{"compound": "tetragonal CrNb12O9", "space_group": "I4mm", "method": "r2SCANh", "theoretical density [g/cm^3]": 7.41, "energy relative to the most stable decomposition products [meV per atom]": 76}
{"compound": "monoclinic PdGeSb2S6", "space_group": "C2/m", "method": "r2SCAN+rVV10", "theoretical density [g/cm^3]": 4.30, "energy relative to the most stable decomposition products [meV per atom]": 26, "cohesive energy of the solid [eV atom⁻¹]": 3.60}
{"compound": "tetragonal LaTiN2", "space_group": "P4/nmm", "method": "DFT-r2SCAN", "theoretical density [g/cm^3]": 6.21, "cohesive energy of the solid [eV atom⁻¹]": 6.23, "Fermi-level density of states [per eV per atom]": 0.33}
{"compound": "MoCoPt2", "space_group": "Cmcm", "method": "DFT-r2SCAN", "theoretical density [g/cm^3]": 15.89, "energy relative to the most stable decomposition products [meV per atom]": 99, "cohesive energy of the solid [eV atom⁻¹]": 5.62, "Fermi-level density of states [per eV per atom]": 0.64}
{"compound": "Ti6CuGa", "space_group": "P4/mmm", "method": "DFT-r2SCAN", "theoretical density [g/cm^3]": 5.41, "energy relative to the most stable decomposition products [meV per atom]": 129, "cohesive energy of the solid [eV atom⁻¹]": 4.44, "Fermi-level density of states [per eV per atom]": 1.03}
{"compound": "monoclinic Lu2HgSiO6", "space_group": "C2/c", "method": "r2SCAN+rVV10", "theoretical density [g/cm^3]": 8.43, "energy relative to the most stable decomposition products [meV per atom]": 68, "cohesive energy of the solid [eV atom⁻¹]": 6.14}
{"compound": "tetragonal MnCo3Ga4", "space_group": "I4/mmm", "method": "DFT-r2SCAN", "theoretical density [g/cm^3]": 8.62, "energy relative to the most stable decomposition products [meV per atom]": 95, "cohesive energy of the solid [eV atom⁻¹]": 3.72, "Fermi-level density of states [per eV per atom]": 0.35}
{"compound": "hexagonal YRu3P4", "space_group": "P-6m2", "method": "r2SCAN+rVV10", "theoretical density [g/cm^3]": 7.17, "energy relative to the most stable decomposition products [meV per atom]": 451, "cohesive energy of the solid [eV atom⁻¹]": 5.35, "Fermi-level density of states [per eV per atom]": 0.41}
{"compound": "monoclinic In2NbO5", "space_group": "C2/c", "method": "DFT-r2SCAN", "theoretical density [g/cm^3]": 6.31, "energy relative to the most stable decomposition products [meV per atom]": 26, "cohesive energy of the solid [eV atom⁻¹]": 5.42}
{"compound": "ZrIrB2", "space_group": "Pnma", "method": "DFT-r2SCAN", "theoretical density [g/cm^3]": 10.85, "energy relative to the most stable decomposition products [meV per atom]": 97, "cohesive energy of the solid [eV atom⁻¹]": 7.09, "Fermi-level density of states [per eV per atom]": 0.38}
{"compound": "orthorhombic Pu5AgHg2", "space_group": "Cmcm", "method": "DFT-r2SCAN", "theoretical density [g/cm^3]": 13.09, "energy relative to the most stable decomposition products [meV per atom]": 29, "cohesive energy of the solid [eV atom⁻¹]": 2.69, "Fermi-level density of states [per eV per atom]": 1.29}
{"compound": "Ag2CuPO4", "space_group": "P21/c", "method": "r2SCAN+rVV10", "theoretical density [g/cm^3]": 6.30, "cohesive energy of the solid [eV atom⁻¹]": 4.50, "Fermi-level density of states [per eV per atom]": 0.213}
{"compound": "rhombohedral AgBi2Te4", "space_group": "R-3m", "method": "r2SCAN+rVV10", "theoretical density [g/cm^3]": 7.19, "energy relative to the most stable decomposition products [meV per atom]": 37, "cohesive energy of the solid [eV atom⁻¹]": 2.78, "Fermi-level density of states [per eV per atom]": 0.17}
{"compound": "monoclinic Cu5GaO3S", "space_group": "P2_1/c", "method": "r2SCAN+rVV10", "theoretical density [g/cm^3]": 5.95, "energy relative to the most stable decomposition products [meV per atom]": 120, "cohesive energy of the solid [eV atom⁻¹]": 4.28}
{"compound": "monoclinic TlIn3S5", "space_group": "P2_1/m", "method": "DFT-r2SCAN", "theoretical density [g/cm^3]": 5.32, "energy relative to the most stable decomposition products [meV per atom]": -10, "cohesive energy of the solid [eV atom⁻¹]": 3.42}
{"compound": "rhombohedral La2VAl3", "space_group": "R-3m", "method": "DFT-r2SCAN", "theoretical density [g/cm^3]": 5.03, "cohesive energy of the solid [eV atom⁻¹]": 4.30, "Fermi-level density of states [per eV per atom]": 0.449}
{"compound": "monoclinic Sr6(O2)7", "space_group": "P2_1/c", "method": "DFT-r2SCAN", "theoretical density [g/cm^3]": 4.12, "energy relative to the most stable decomposition products [meV per atom]": 15, "cohesive energy of the solid [eV atom⁻¹]": 4.40}
{"compound": "rhombohedral Sb2Te2S", "space_group": "R-3m", "method": "r2SCAN+rVV10", "theoretical density [g/cm^3]": 5.88, "energy relative to the most stable decomposition products [meV per atom]": 2, "cohesive energy of the solid [eV atom⁻¹]": 2.92}
{"compound": "tetragonal BaPt2Al2", "space_group": "I4/mmm", "method": "DFT-r2SCAN", "theoretical density [g/cm^3]": 8.90, "energy relative to the most stable decomposition products [meV per atom]": 27, "cohesive energy of the solid [eV atom⁻¹]": 5.11, "Fermi-level density of states [per eV per atom]": 0.41}
{"compound": "monoclinic divanadium pentoxide", "space_group": "Cc", "method": "DFT-r2SCAN", "theoretical density [g/cm^3]": 3.21, "energy relative to the most stable decomposition products [meV per atom]": 15, "cohesive energy of the solid [eV atom⁻¹]": 5.81, "expt.": "V2O5 (orthorhombic, Pmmn): cohesive energy = 3802 kJ/mol (atomization energy at 0 K); V2O5 (rhombic, Pmmn): density = 3.357 g/cm³ (291 K)"}
{"compound": "tetragonal NiSiN2", "space_group": "P4_2/mmc", "method": "DFT-r2SCAN", "theoretical density [g/cm^3]": 5.04, "cohesive energy of the solid [eV atom⁻¹]": 5.46}
{"compound": "monoclinic Mg6As", "space_group": "Pm", "method": "DFT-r2SCAN", "theoretical density [g/cm^3]": 2.33, "energy relative to the most stable decomposition products [meV per atom]": 51, "cohesive energy of the solid [eV atom⁻¹]": 2.11, "Fermi-level density of states [per eV per atom]": 0.28}
{"compound": "Y2NiRh3Ge4", "space_group": "P-4m2", "method": "DFT-r2SCAN", "theoretical density [g/cm^3]": 8.12, "energy relative to the most stable decomposition products [meV per atom]": 19, "cohesive energy of the solid [eV atom⁻¹]": 5.35, "Fermi-level density of states [per eV per atom]": 0.45}
{"compound": "HfMnNiZn2Ge4", "space_group": "P3m1", "method": "DFT-r2SCAN", "theoretical density [g/cm^3]": 7.27, "energy relative to the most stable decomposition products [meV per atom]": 41, "cohesive energy of the solid [eV atom⁻¹]": 3.91}
{"compound": "triclinic LaAu3C3", "space_group": "P-1", "method": "DFT-r2SCAN", "theoretical density [g/cm^3]": 10.82, "energy relative to the most stable decomposition products [meV per atom]": 102, "cohesive energy of the solid [eV atom⁻¹]": 5.63, "Fermi-level density of states [per eV per atom]": 0.23}
{"compound": "triclinic ZnV3O6", "space_group": "P1", "method": "r2SCAN+U", "theoretical density [g/cm^3]": 5.14}
{"compound": "monoclinic SrNbVO6", "space_group": "P2_1/c", "method": "DFT-r2SCAN", "theoretical density [g/cm^3]": 4.25, "energy relative to the most stable decomposition products [meV per atom]": 27, "cohesive energy of the solid [eV atom⁻¹]": 6.28}
{"compound": "monoclinic RePdP2", "space_group": "C2/m", "method": "r2SCAN+rVV10", "theoretical density [g/cm^3]": 9.32, "energy relative to the most stable decomposition products [meV per atom]": 46, "cohesive energy of the solid [eV atom⁻¹]": 5.31, "Fermi-level density of states [per eV per atom]": 0.26}
{"compound": "tetragonal MnFeCo2", "space_group": "P4/mmm", "method": "DFT-r2SCAN", "theoretical density [g/cm^3]": 8.27, "energy relative to the most stable decomposition products [meV per atom]": 15, "cohesive energy of the solid [eV atom⁻¹]": 4.54, "Fermi-level density of states [per eV per atom]": 0.32}
{"compound": "monoclinic Ca2SnS4", "space_group": "P2_1/m", "system": "treated as non-magnetic", "method": "r2SCAN+rVV10", "theoretical density [g/cm^3]": 3.41, "cohesive energy of the solid [eV atom⁻¹]": 4.33, "expt.": "Ca2SnS4 (orthorhombic, Pnma): density = 2.9256 g/cm³ (calculated from X-ray cell)"}
{"compound": "triclinic In2NbO3", "space_group": "P1", "method": "DFT-r2SCAN", "theoretical density [g/cm^3]": 6.20, "energy relative to the most stable decomposition products [meV per atom]": 29, "cohesive energy of the solid [eV atom⁻¹]": 5.22, "Fermi-level density of states [per eV per atom]": 0.11}
{"compound": "trigonal KLi3Ti2F12", "space_group": "P312", "method": "DFT-r2SCAN", "theoretical density [g/cm^3]": 1.10, "energy relative to the most stable decomposition products [meV per atom]": 135, "cohesive energy of the solid [eV atom⁻¹]": 4.80}